Task: estimate the transition-state theory on ωB97M-V//r2SCAN+rVV10 result for the reaction O-H* + Mo(cht)(CO)3 → O-Mo(CO)3(cht·H)* (Mo(cht)(CO)3 = tricarbonyl(cycloheptatriene)molybdenum) at a full inhibitor layer of trimethoxy(propyl)silane (bound by Si(nPr)(OMe)3 + H* → SiC5H13O2* + CH4O; 2.8 per nm²), less one molecule per cell, on non-crystalline SiO₂ with 4.1 surface OH groups per square nanometer (1.45 nm² supercell, gas pressure 10 Pa) (remark: not checked against measurements; an unconfirmed saddle; one patch of a glass that a learned potential made; the product can fall back, so it assumes a further step that takes 1 s; the slab has a lower form; with estimated vibrations).
Answer: log10 of the net rate per site in s⁻¹, ignoring competing reactions (150 °C) -7.7, log10 of the net rate per site in s⁻¹, ignoring competing reactions (250 °C) -8.8 and log10 of the net rate per site in s⁻¹, ignoring competing reactions (350 °C) -9.7

Q: What does transition-state theory on ωB97M-V//r2SCAN+rVV10 give for the reaction N-H* + Mo(NtBu)2(NMe2)2 → N-Mo(NtBu)2(NMe2)* + HNMe2 (Mo(NtBu)2(NMe2)2 = bis(tert-butylimido)bis(dimethylamido)molybdenum) at a full inhibitor layer of butanal (bound by butanal → C4H8O*; 0.9 per nm²) on amorphous Si₃N₄ surface with 4.3 NH₂ nm⁻² and 4.3 NH nm⁻² (1.16 nm² supercell, gas pressure 10 Pa) (remark: not checked against measurements; crowded by its periodic images; its edge-sharing tetrahedra may be unusually reactive; one patch of a glass that a learned potential made; the slab has a lower form; with estimated vibrations)?
A: The log10 of the net rate per site in s⁻¹, ignoring competing reactions (150 °C) is 0.0, the log10 of the net rate per site in s⁻¹, ignoring competing reactions (250 °C) is -0.7 and the log10 of the net rate per site in s⁻¹, ignoring competing reactions (350 °C) is -1.3.

Task: estimate the transition-state theory on rev-vdW-DF2//r2SCAN+rVV10 result for the reaction O-H* + HfCpCl3 → O-Hf(C5H5)Cl2* + HCl (HfCpCl3 = trichloro(cyclopentadienyl)hafnium) at a full inhibitor layer of bis(dimethylamino)dimethylsilane (bound by SiMe2(NMe2)2 + H* → SiC4H12N* + C2H7N; 1.7 per nm²), less one molecule per cell, on non-crystalline HfO₂ with 6.7 surface OH groups per square nanometer (1.19 nm² supercell, gas pressure 10 Pa) (remark: not checked against measurements; from a constrained structure, not a true saddle; one patch of a glass that a learned potential made; the separated products may be too high; with estimated vibrations).
Answer: log10 of the net rate per site in s⁻¹, ignoring competing reactions (150 °C) 3.4, log10 of the net rate per site in s⁻¹, ignoring competing reactions (250 °C) 2.2 and log10 of the net rate per site in s⁻¹, ignoring competing reactions (350 °C) 1.4

Q: What does transition-state theory on rev-vdW-DF2//r2SCAN+rVV10 give for the reaction C5H9O2* → C4H9* + CO2 at a full inhibitor layer of pivalic acid (bound by tBuCOOH → C5H9O2* + ½ H2; 3.8 per nm²) on bare Ru(0001) (1.57 nm² cell) (remark: r2SCAN+rVV10 missed its lab check on layers' densities and losses; a higher saddle may lie on the way; faster ways of decomposing weren't searched; other bonds change too; the loss may only thin the layer; with estimated vibrations)?
A: The log10 of the net rate per site in s⁻¹, ignoring competing reactions (150 °C) is -4.6, the log10 of the net rate per site in s⁻¹, ignoring competing reactions (250 °C) is -1.2, the log10 of the net rate per site in s⁻¹, ignoring competing reactions (350 °C) is 1.1 and the log10 of the net rate per site in s⁻¹, ignoring competing reactions (450 °C) is 2.8.

Task: estimate the transition-state theory on optB88-vdW//r2SCAN+rVV10 result for the reaction Mo(CO)6 → Mo(CO)5* + CO at a full inhibitor layer of HCOOH (bound by HCOOH + OH* → CHO2* + H2O; 4.5 per nm²) on amorphous Al2O3 with 7.2 OH per nm² (1.11 nm² cell, gas at 10 Pa) (remark: not checked against measurements; from a constrained structure, not a true saddle; one patch of a glass that a learned potential made; the slab has a lower form; with estimated vibrations).
Answer: log10 of the net rate per site in s⁻¹, ignoring competing reactions (150 °C) -21.1, log10 of the net rate per site in s⁻¹, ignoring competing reactions (250 °C) -17.0 and log10 of the net rate per site in s⁻¹, ignoring competing reactions (350 °C) -14.3